Relaxed structures from a DFT study of the step RuCp2 → Ru(C5H5)* + C5H5* on bare Cu(111)

They can include metastable forms, forms that only their symmetry keeps from distorting, and reference structures, such as a clean host or a free molecule. Many lattices were held, and may come from another functional. Learned potentials proposed many of the starting structures, and made any amorphous part.

A slab (10 C, 64 Cu, 10 H and 1 Ru atoms), relaxed in r2SCAN+rVV10 with the first 32 atoms held:
85
Lattice="10.07 0 0 -5.035 8.7209 0 0 0 20" pbc="T T F"
Cu 0 1.454 4.75
Cu 2.518 1.454 4.75
Cu 5.035 1.454 4.75
Cu 7.552 1.454 4.75
Cu -1.259 3.634 4.75
Cu 1.259 3.634 4.75
Cu 3.776 3.634 4.75
Cu 6.294 3.634 4.75
Cu -2.518 5.814 4.75
Cu 0 5.814 4.75
Cu 2.518 5.814 4.75
Cu 5.035 5.814 4.75
Cu -3.776 7.994 4.75
Cu -1.259 7.994 4.75
Cu 1.259 7.994 4.75
Cu 3.776 7.994 4.75
Cu 1.259 0.727 6.806
Cu 3.776 0.727 6.806
Cu 6.294 0.727 6.806
Cu 8.811 0.727 6.806
Cu 0 2.907 6.806
Cu 2.518 2.907 6.806
Cu 5.035 2.907 6.806
Cu 7.552 2.907 6.806
Cu -1.259 5.087 6.806
Cu 1.259 5.087 6.806
Cu 3.776 5.087 6.806
Cu 6.294 5.087 6.806
Cu -2.518 7.267 6.806
Cu 0 7.267 6.806
Cu 2.518 7.267 6.806
Cu 5.035 7.267 6.806
Cu -0.004 0.038 8.772
Cu 2.485 0.023 8.84
Cu 5.004 0.012 8.829
Cu 7.505 0.031 8.813
Cu 1.224 2.204 8.841
Cu 3.746 2.207 8.841
Cu 2.476 4.388 8.837
Cu 3.744 6.532 8.817
Cu 1.222 6.552 8.849
Cu 6.267 2.207 8.877
Cu 8.767 2.209 8.888
Cu -0.059 4.364 8.867
Cu 5.016 4.377 8.877
Cu 7.516 4.378 8.925
Cu 6.258 6.548 8.876
Cu -1.31 6.552 8.858
Cu 3.818 8.052 10.685
Cu -1.316 8.051 10.844
Cu 7.507 1.388 10.946
Cu -0.015 1.464 10.88
Cu 2.474 1.489 10.887
Cu 4.958 1.461 10.858
Cu 1.232 3.645 10.856
Cu 6.204 3.615 10.949
Cu 3.697 3.655 10.863
Cu -0.033 5.843 10.851
Cu 2.463 5.842 10.937
Cu -2.565 5.901 10.946
Cu 4.937 5.87 10.936
Cu 1.171 8.016 10.896
Cu -3.819 8.061 10.868
Cu -1.272 3.624 10.991
Ru 2.834 7.641 12.781
C 8.033 3.325 13.121
C 6.62 3.598 13.086
C -1.351 4.563 13.124
C 6.456 5.012 13.085
C -2.327 5.62 13.089
H 5.513 5.538 13.211
H 8.472 2.354 13.32
H 5.839 2.886 13.325
H -0.294 4.696 13.324
H -2.136 6.659 13.331
H 0.196 7.164 13.895
H 2.088 5.25 14.248
C 1.226 7.326 14.178
H 6.372 0.837 14.368
C 2.224 6.315 14.368
C 1.833 8.6 14.429
C 3.442 6.968 14.74
C 3.202 8.378 14.781
H 8.967 0.416 15.026
H 4.383 6.482 14.956

A slab (10 C, 64 Cu, 10 H and 1 Ru atoms), relaxed in rev-vdW-DF2 with the first 32 atoms held:
85
Lattice="10.07 0 0 -5.035 8.7209 0 0 0 20" pbc="T T F"
Cu 0 1.454 4.75
Cu 2.518 1.454 4.75
Cu 5.035 1.454 4.75
Cu 7.552 1.454 4.75
Cu -1.259 3.634 4.75
Cu 1.259 3.634 4.75
Cu 3.776 3.634 4.75
Cu 6.294 3.634 4.75
Cu -2.518 5.814 4.75
Cu 0 5.814 4.75
Cu 2.518 5.814 4.75
Cu 5.035 5.814 4.75
Cu -3.776 7.994 4.75
Cu -1.259 7.994 4.75
Cu 1.259 7.994 4.75
Cu 3.776 7.994 4.75
Cu 1.259 0.727 6.806
Cu 3.776 0.727 6.806
Cu 6.294 0.727 6.806
Cu 8.811 0.727 6.806
Cu 0 2.907 6.806
Cu 2.518 2.907 6.806
Cu 5.035 2.907 6.806
Cu 7.552 2.907 6.806
Cu -1.259 5.087 6.806
Cu 1.259 5.087 6.806
Cu 3.776 5.087 6.806
Cu 6.294 5.087 6.806
Cu -2.518 7.267 6.806
Cu 0 7.267 6.806
Cu 2.518 7.267 6.806
Cu 5.035 7.267 6.806
Cu -0.006 0.036 8.805
Cu 7.506 0.03 8.847
Cu 3.744 6.534 8.849
Cu 2.485 0.023 8.877
Cu 5.004 0.013 8.863
Cu 1.225 2.203 8.877
Cu 3.746 2.206 8.877
Cu 6.268 2.207 8.917
Cu 8.768 2.207 8.928
Cu -0.057 4.363 8.902
Cu 2.477 4.386 8.873
Cu 5.017 4.376 8.915
Cu 6.26 6.548 8.915
Cu -1.307 6.552 8.895
Cu 1.223 6.551 8.884
Cu 7.518 4.378 8.971
Cu 3.817 8.048 10.751
Cu 4.964 1.462 10.933
Cu 1.233 3.644 10.931
Cu 3.704 3.654 10.94
Cu -0.032 5.84 10.921
Cu -1.315 8.048 10.919
Cu -3.816 8.056 10.946
Cu 7.511 1.388 11.029
Cu -0.015 1.465 10.959
Cu 2.475 1.488 10.969
Cu 6.215 3.615 11.033
Cu 2.466 5.839 11.02
Cu -2.563 5.892 11.03
Cu 4.942 5.867 11.009
Cu 1.17 8.014 10.972
Cu -1.273 3.626 11.07
Ru 2.821 7.64 12.863
C 8.049 3.325 13.233
C 6.631 3.596 13.197
C -1.336 4.569 13.238
C 6.463 5.014 13.204
C -2.317 5.626 13.203
H 5.512 5.541 13.327
H 8.495 2.349 13.431
H 5.847 2.877 13.441
H -0.27 4.703 13.434
H -2.126 6.673 13.446
H 0.198 7.16 14.061
C 1.242 7.333 14.312
H 2.12 5.251 14.392
H 6.375 0.858 14.477
C 2.254 6.327 14.491
C 1.85 8.618 14.531
C 3.483 6.994 14.826
C 3.234 8.408 14.853
H 4.438 6.512 15.032
H 9.004 0.459 15.078

A slab (10 C, 64 Cu, 10 H and 1 Ru atoms), relaxed in PBEsol with the first 32 atoms held:
85
Lattice="10.07 0 0 -5.035 8.7209 0 0 0 20" pbc="T T F"
Cu 0 1.454 4.75
Cu 2.518 1.454 4.75
Cu 5.035 1.454 4.75
Cu 7.552 1.454 4.75
Cu -1.259 3.634 4.75
Cu 1.259 3.634 4.75
Cu 3.776 3.634 4.75
Cu 6.294 3.634 4.75
Cu -2.518 5.814 4.75
Cu 0 5.814 4.75
Cu 2.518 5.814 4.75
Cu 5.035 5.814 4.75
Cu -3.776 7.994 4.75
Cu -1.259 7.994 4.75
Cu 1.259 7.994 4.75
Cu 3.776 7.994 4.75
Cu 1.259 0.727 6.806
Cu 3.776 0.727 6.806
Cu 6.294 0.727 6.806
Cu 8.811 0.727 6.806
Cu 0 2.907 6.806
Cu 2.518 2.907 6.806
Cu 5.035 2.907 6.806
Cu 7.552 2.907 6.806
Cu -1.259 5.087 6.806
Cu 1.259 5.087 6.806
Cu 3.776 5.087 6.806
Cu 6.294 5.087 6.806
Cu -2.518 7.267 6.806
Cu 0 7.267 6.806
Cu 2.518 7.267 6.806
Cu 5.035 7.267 6.806
Cu -0.006 0.036 8.776
Cu 2.487 0.022 8.84
Cu 5.005 0.011 8.829
Cu 7.507 0.029 8.821
Cu 1.225 2.203 8.841
Cu 3.748 2.206 8.841
Cu 2.477 4.387 8.838
Cu 3.745 6.532 8.826
Cu 6.269 2.205 8.88
Cu 8.767 2.209 8.891
Cu -0.059 4.364 8.869
Cu 5.018 4.377 8.879
Cu 7.518 4.376 8.926
Cu 6.259 6.546 8.878
Cu -1.307 6.551 8.861
Cu 1.222 6.551 8.854
Cu 3.822 8.049 10.704
Cu -1.315 8.05 10.847
Cu -0.012 1.464 10.878
Cu 2.476 1.487 10.885
Cu 4.962 1.459 10.859
Cu 1.235 3.643 10.856
Cu 3.699 3.652 10.862
Cu -0.033 5.84 10.864
Cu 2.465 5.839 10.945
Cu 1.167 8.014 10.904
Cu -3.814 8.06 10.864
Cu 7.512 1.385 10.961
Cu -1.27 3.623 11.001
Cu 6.208 3.611 10.954
Cu -2.564 5.898 10.951
Cu 4.942 5.867 10.951
Ru 2.802 7.618 12.782
C 6.62 3.597 13.039
C 6.463 5.017 13.03
C -2.311 5.619 13.041
C 8.036 3.315 13.071
C -1.337 4.554 13.071
H 5.515 5.554 13.178
H 8.469 2.334 13.297
H 5.835 2.887 13.316
H -0.275 4.684 13.3
H -2.113 6.66 13.314
H 0.199 7.152 13.991
C 1.249 7.321 14.232
H 2.116 5.234 14.294
H 6.396 0.845 14.389
C 2.257 6.311 14.393
C 1.866 8.601 14.439
C 3.492 6.97 14.709
C 3.252 8.384 14.74
H 4.449 6.482 14.9
H 9.03 0.432 14.954
